Simulation summary

| compound | symmetry | system | method | remark | result |
|---|---|---|---|---|---|
| ordered In0.2Ga0.8Sb | I-4 | - | PBEsol | - | bulk modulus 49 GPa |
| ordered SrNi2Mg0.5Zn2.5 | Cmmm | - | r2SCAN | - | near-Fermi-level density of states (DOS, window half-width ≈ 0.4 eV) 0.484 states/eV per atom; VRH shear modulus G 37.61 GPa; isotropic Young's modulus in the Voigt–Reuss–Hill (VRH) scheme 97.68 GPa; E_mix (ref. SrNi2Zn3 and SrNi2Mg3, both P6/mmm) -1.793 meV/atom; Poisson's ratio ν_H in the Hill approximation 0.299; polycrystalline longitudinal elastic wave velocity v_l 4.593 km/s |
| Au2Ga4Sr3 (010) | C2/m | 6.7 Å thin film | HSE06 | doubtful: it includes the strain energy of another functional's geometry | E_surf 0.82 J m-2 |
| MgS8V4 | F-43m | - | HSE06 | - | theoretical widest DOS gap near the Fermi level E_F 1.622 eV; theoretical HOMO-LUMO gap 1.622 eV; largest single-site spin moment (m_max) 1.562 μ_B |
| AgAl6NiTi4 | Imm2 | - | r2SCAN | - | lattice parameter a 3.899 Å; unit cell dimension b 3.948 Å; lattice parameter c 23.96 Å |
| ordered Ge0.4Si0.6 | C2/c | - | HSE06 | - | cell volume per atom 21.0 Å³/atom |
| Al4Co2CuRu | I4/mmm | - | PET-OMat-S (machine-learned potential) | - | bulk modulus 165 GPa |
| ordered Ge0.0625Si0.9375 | Amm2 | - | PBE0@PBE | - | theoretical widest DOS gap near the Fermi level E_F 1.700 eV; theoretical HOMO-LUMO gap 1.700 eV |
| CsAuF6 | R-3m | (11-20) surface, 8.1 Å film | TM | doubtful: it includes the strain energy of another functional's geometry | E_surf 0.10 J m-2 |
| Co4FeNi4 (001) | I4/mmm | 5.2 Å thin film | r2SCAN | - | ⟨d_NN⟩ 2.440 Å; vertical distance between the film's topmost and bottommost nuclei 3.608 Å; minimum distance between any two atoms 2.431 Å |
| As4CaY2Zr | P2/m | neutral calcium-site vacancy (V_Ca), supercell size: 32 atoms, reference: pure elements | PBEsol | - | formation enthalpy 4.71 eV |
| O2Pr2S (11-20) | P-3m1 | 3.9 Å thin film | HISS | - | largest single-site spin moment (m_max) 1.852 μ_B |